At the DFT-r2SCAN level, K$_4$Ge$_2$O[B$_4$O$_8$(OH)]$_2$ [C2/c] shows a r²SCAN bandgap excluding SOC of 5.01 eV.